Computed values

[revPBE+D3(BJ)] Sn3C2Ge in Cmc21 (remark: doubtful: it includes the strain energy of another functional's geometry): formation energy = 0.62 eV atom⁻¹
[PBE] ordered CsSnBr1.5I1.5 in Pmmm: formation energy = -1.19 eV atom⁻¹
[PBE] V2ZrN3 in I4/mmm: formation energy = -1.16 eV atom⁻¹
[AM05] NbSrO3 in Imma (remark: doubtful: it includes the strain energy of another functional's geometry): formation energy = -2.83 eV atom⁻¹